DFT results

RuCu$_2$Al$_3$ (P$\bar{3}$m1) by GGA-PBEsol -> electrical resistivity at 300 K 11.2 uOhm cm
Zr$_2$BS MAX phase by r²SCAN -> electrical resistivity at 300 K 28.4 uOhm cm
Ag$_2$HgSiS$_4$ (I$\bar{4}$2m) by WC -> ΔH$_f$ -0.35 eV/atom
TiIr$_4$Pt (F$\bar{4}$3m) by GGA-PBEsol -> computed band-gap energy 0.00 eV
In$_4$NAs$_3$ (Amm2), lattice fixed to that of In$_4$NP$_3$ by GGA-PBEsol (remark: without LO-TO splitting) -> ω$_{max}$(Γ) 487 cm^-1
CsRbThBaS4 (P2/m), on the lattice of CsRbThPbS4 by MACE-MPA-0 (machine-learned potential) -> lowest zone-centre optic mode frequency (negative when imaginary) 49.36 cm^-1
Ta5Mn (P4/mmm) by r²SCAN -> cell volume per atom 16.8 Å³ per atom
Rb$_2$MgCl$_4$ (I4/mmm) by r²SCAN -> volumetric mass density 2.767 g cm⁻³, mean nearest-neighbour distance 2.726 Å, lattice parameter a 4.994 Å, cell length c 16.22 Å, mean Mg-site bond distance (CN = 6) 2.501 Å
GaAl$_2$P$_3$ (P3m1), biaxially strained by -1.2% in the (0001) plane by PET-MAD-S 1.6+D3(BJ) (machine-learned potential) -> cell volume per atom 19.8 Å³ per atom
LaAlB$_2$O$_6$ (R$\bar{3}$) by GGA-PBEsol -> cell volume per atom 10.5 Å³ per atom
PbGe$_2$ (I4$_1$/amd) by PET-MAD-S 1.6 (machine-learned potential) -> polycrystalline shear modulus in the Voigt-Reuss-Hill approximation 22.52 GPa, polycrystalline Young's modulus (Hill) 58.88 GPa, c$_{11}$ 83.83 GPa, c$_{12}$ 29.70 GPa, c$_{13}$ 38.96 GPa, c$_{33}$ 74.93 GPa
TaGeP (P4/nmm) by N12 -> ΔH$_f$ -0.61 eV/atom
Mg$_2$HgO$_3$ (C2/m) by DFT-LDA -> computed band-gap energy 1.71 eV
Cu$_2$PbGe$_3$As$_6$ (P1) by r²SCAN -> average distance between Pb and its 4 nearest neighbours 2.712 Å
Ca2MgTe2S (Immm) by r²SCAN (remark: doubtful) -> electron effective mass 0.44 m₀
ordered Cs$_{0.5}$K$_{0.5}$Br (R$\bar{3}$m), P = 2 GPa by HSE12 -> computed minimum vertical band gap 6.089 eV
InPS$_3$Se (P1) by N12 -> electron effective mass 0.40 m₀
Mo$_2$RhNi (Pmmm) by MACE-MPA-0 (machine-learned potential) -> ΔH$_f$ -0.08 eV/atom
Cd2Si2AsSb3 (C2) by PET-OMat-S (machine-learned potential) -> Debye temperature from elastic constants 228.9 K
Cr3Si (Pm-3n) by RPA@r²SCAN -> ΔH$_f$ -0.29 eV/atom; vs measured: formation enthalpy -0.325 eV/atom (298 K)
Sn5GeSi3C3 (Cm) by r²SCAN -> cell volume per atom 20.5 Å³ per atom
LiYCl$_4$ (C2/m), +1% uniaxial strain parallel to [010] by rVV10 -> computed band-gap energy 3.46 eV
K2HgPbO4 (P2/m) by SevenNet-l3i5 (machine-learned potential) -> ΔH$_f$ -1.01 eV/atom
ZrSnO$_4$ (Cmmm) by r²SCAN -> ω$_{max}$(Γ) of the simulation cell 764.9 cm^-1